DFT results

| formula | symmetry | case | functional | surface energy of the lowest termination of (001) where Ir is richest [J/m²] |
|---|---|---|---|---|
| Ir$_{3}$Si | I4/mcm | face: (0 0 1), rich: Ir | r2SCAN | 2.59 |